First-principles data

PbI2 [Fm-3m, cubic] / the relaxation of a second structure type (r2SCAN) / calculated change of the functional's gap to the rutile form: 0.35 eV / change of volume to the rutile form: 12.8 %
SrI2 [Fm-3m, cubic] / the relaxation of a second structure type (r2SCAN) / calculated change of the functional's gap to the rutile form: 0.69 eV / change of volume to the rutile form: 13.7 %
antifluorite Rb2O / the relaxation of a second structure type (r2SCAN) / calculated change of the functional's gap to the rutile form: -1.33 eV / change of volume to the rutile form: 17.9 %
SrBr2 [Pbca, orthorhombic] / the relaxation of a second structure type (r2SCAN) / calculated change of the functional's gap to the rutile form: -0.14 eV / change of volume to the rutile form: 15.7 %